According to HSE06 ΔSCF, an As atom (bonded to 2 Ga at 2.49 to 2.54 Å and 1 As at 2.53 Å; 0.8 Å into the GaAs from the interface) in a stack of As-terminated GaAs(001)/Al2O3 heterostructure (remark: atoms' shifts narrowly missed their lab check; one small model of the interface) has an As 3d binding energy shift relative to the average inside the GaAs layer of 0.22 eV.